Computed values

Compound & Symmetry & Case & Method & Remark & Activation energy for diffusion with a frozen-in vacancy concentration [eV] \\
\hline
W2C & P-31m & Rh migration by the vacancy mechanism, on W's site, paired with a vacancy of W & DFT-r2SCAN & this method missed its lab check & 2.66 \\
trigonal Ni₂Al₃ & P-3m1 & Y diffusion via vacancies, on Ni's site, paired with a vacancy of Ni & PBEsol on r2SCAN geometries & the same calculation in r2SCAN missed its lab check & 1.63 \\
orthorhombic TiSi (titanium monosilicide) & Pnma & Ni diffusion via vacancies, on Si's site, paired with a vacancy of Si, axes b < c < a & PBEsol on r2SCAN geometries & the same calculation in r2SCAN missed its lab check; an upper bound & 2.67 \\
cubic HfN (hafnium(III) nitride) & Fm-3m & In diffusion via vacancies, on N's site, paired with a vacancy of N & RPBE on r2SCAN geometries & the same calculation in r2SCAN missed its lab check & 2.54 \\
hexagonal HfB₂ (hafnium diboride) & P6/mmm & W diffusion via vacancies, on Hf's site, paired with a vacancy of Hf & DFT-r2SCAN & this method missed its lab check; may not be converged with the cell's size; a lower path may be missing & 6.37 \\
Ti2CN & I41/amd & Fe migration by the vacancy mechanism, an ordered alloy, on Ti's site, paired with a vacancy of Ti & RPBE on r2SCAN geometries & the same calculation in r2SCAN missed its lab check & 3.23 \\
hexagonal TaN (tantalum(III) nitride) & P-6m2 & K diffusion via vacancies, on Ta's site, paired with a vacancy of Ta & RPBE on r2SCAN geometries & the same calculation in r2SCAN missed its lab check; a structure wasn't relaxed in its final electronic state & 2.74 \\
Ti2AlN & P63/mmc & Hf migration by the vacancy mechanism, on Al's site, paired with a vacancy of Al & RPBE on r2SCAN geometries & the same calculation in r2SCAN missed its lab check; an upper bound & 0.74 \\